Simulation summary

SiO₂(101) (α-cristobalite, single SiOH: 4.9 nm⁻²), N atom (in C12H34HfN4; bonded to 2 C and Hf; one of 2 alike) of reacted Hf(NEtMe)4 (turned into C12H34HfN4 (with H2 from the slab, on O)), adsorption density 0.61 nm⁻²
functional: HSE06 ΔSCF on r2SCAN+rVV10 geometries
remark: not checked against measurements; other products may be lower
nitrogen 1s core-level shift (CLS) from the N site with 2 C and one Hf as nearest neighbours in an isolated Hf(NEtMe)4 molecule: 1.04 eV

clean m-ZrO₂(1̄11), N atom (bonded to 2 C and Hf; one of 2 alike) of intact adsorbed Hf(NEtMe)4, adsorption density 0.75 nm⁻²
functional: PBEsol ΔSCF on r2SCAN+rVV10 geometries
remark: not checked against measurements
nitrogen 1s core-level shift (CLS) from the N site with 2 C and one Hf as nearest neighbours in an isolated Hf(NEtMe)4 molecule: -0.65 eV

Si3N4 on the polar faces of GaN, N atom (bonded to 3 Si at 1.64 to 1.80 Å; 2.9 Å from the defect's centre; 4.3 Å into the amorphous Si3N4 from the interface at the Ga face (0001) of GaN) at an N vacancy (charge +1; 5.1 Å into the amorphous Si3N4 from the interface at the Ga face (0001) of GaN) in a stack
functional: HSE06 ΔSCF
remark: atoms' shifts narrowly missed their lab check; one small model of the interface; includes a wider rearrangement of the stack; atoms move off their sites; includes this model's interface dipole; not converged with the cell's size
N 1s binding energy minus its average over interior sites of the GaN without the defect: 0.78 eV

clean (110)-oriented RuAl surface, N atom (bonded to 2 C and Al) of intact adsorbed Al(NMe2)3, adsorption density 1.00 nm⁻²
functional: RPBE ΔSCF on r2SCAN+rVV10 geometries
remark: not checked against measurements
core-level N 1s binding-energy shift (relative to N bonded to 2 C and Al in gaseous Al(NMe2)3, after adding the adsorbate-free surface's work function): -0.77 eV

hydroxylated anatase TiO2(001), with 4.7 terminal OH per nm², N atom (bonded to 2 C and Si, and to Ti of the surface) of intact adsorbed SiMe3(NMe2), coverage 0.78 per nm²
functional: HSE06 ΔSCF on r2SCAN+rVV10 geometries
remark: not checked against measurements; the real surface's full reconstruction is left out; at best metastable, as a reacted form is lower
N 1s core-level shift (CLS) from the N site with 2 C and one Si as nearest neighbors in an isolated DMATMS molecule: 0.45 eV

clean Ir(111), N atom (in NH2; bonded to 2 H, and to 2 Ir of the surface; one of 2 alike) of the adsorbed product of the step N2H4 → NH2* + NH2* (N2H4 dissociates at its N-N bond), adsorption density 0.98 nm⁻²
functional: PBEsol ΔSCF on r2SCAN+rVV10 geometries
remark: not checked against measurements; the product may have lower forms
ΔBE(N 1s) vs. N bonded to 2 H and N in N₂H₄(g) after adding Φ of the adsorbate-free surface: -1.61 eV

Ru(0001), with a quarter layer of O in hcp hollows (2×2), N atom (in C2H6N; bonded to 2 C, and to 2 Ru of the surface) of the adsorbed product of the step SiMe3(NMe2) → SiMe3* + NMe2*, coverage 0.99 per nm²
functional: PBEsol ΔSCF on r2SCAN+rVV10 geometries
remark: not checked against measurements; the product may have lower forms
shift in nitrogen 1s binding energy, after adding the work function of the surface without adsorbate, from that of N bonded to 2 C and one Si in N,N-dimethyltrimethylsilylamine vapour: 0.07 eV

bare Cu(111), N atom (bonded to H, and to 3 Cu of the surface) of intact adsorbed NH, coverage 1.14 per nm²
functional: r2SCAN ΔSCF on r2SCAN+rVV10 geometries
remark: not checked against measurements
work-function-corrected N 1s binding energy shift vs. N with 3 bonded H neighbours in NH₃ vapour (Φ of the adsorbate-free surface added): -4.34 eV
N 1s BE shift due to initial-state effects, relative to N with bonds to 3 H in NH₃ vapor, with the adsorbate-free surface's WF added: 1.25 eV
N 1s binding-energy shift due to final-state effects, relative to nitrogen bonded to 3 hydrogen atoms in gaseous NH₃, after adding the work function of the surface without adsorbates: -5.59 eV